First-principles data

We ran PET-OMAD-S (machine-learned potential) on InGa3N3As (space group Cm) (remark: doubtful: the cell and its end members may not have kept one structure) and found that its E$_{mix}$ (ref. In$_4$N$_3$As and Ga$_4$N$_3$As, both Cm) is 48.17 meV/atom.